{"formula": "hexagonal N3 Nb1 Ta2 (10-10) surface", "sg": "P-62c, no. 190", "case": "13.6 Å film", "xc": "DFT (PBE)", "surface energy [J/m²]": 3.02}